Simulation summary

| Compound | Space group | Case | Functional | Remark | Result |
|---|---|---|---|---|---|
| BaYLiSe3 | P21/m, No. 11 | - | AM05 | doubtful: it includes the strain energy of another functional's geometry | formation energy -1.80 eV/atom |
| Mg6IrBi2 | P31m, No. 157 | cobalt-for-iridium substitution, 1 out of 6 | PBEsol+DMFT | - | largest lasting moment of a d shell in the paramagnet 0.603 μB; largest instantaneous moment of a d shell 1.307 μB |
| MgScCuZn (110) | F-43m, No. 216 | 9.0 Å thick layer | LDA | doubtful | density of states within about 0.2 eV of the Fermi level 0.567 states/eV per atom |
| Ga4AlSb5 | I-4m2 | (100) surface, 8.7 Å film | HSE06 | - | surface energy 0.55 J/m2 |
| AlB2-type ScB2 | P6/mmm | Mo substituting for Sc, 1 in 18 | r2SCAN+D3(BJ)+SOC | doubtful: it includes the strain energy of another functional's geometry | substitution energy 0.26 eV |
| HfPtPdCu (100) | I-4m2, No. 119 | 5.9 Å thick layer | HSE06 | - | calculated band gap 0.00 eV |
| TiGeO4 (100) | C2/m, No. 12 | 14.0 Å thick layer | HSE12s | - | calculated band gap 3.97 eV |
| ordered TiPdIn0.5Ga0.5 | P-6m2, No. 187 | - | PBEsol | - | density of states within about 0.4 eV of the Fermi level 0.715 states/eV per atom |
| K4RhO5 | I4, No. 79 | neutral copper interstitial, 30 atoms/cell | r2SCAN | - | largest shift of a host atom 0.864 Å |
| BaAsP2 | P-1, No. 2 | - | mBEEF | - | volume 26.6 Å³/atom |
| NaBaHgBi (110) | F-43m, No. 216 | 11.3 Å thick layer | PET-MAD-S 1.6+D3(BJ) (machine-learned potential) | - | surface energy 0.46 J/m2 |
| CdCo2F6 | P-31m | (10-10) surface, 17.9 Å film | r2SCAN+rVV10 | doubtful: the cells may be in different spin or electronic states, so their differences needn't come from the stated change | ionization energy 5.22 eV |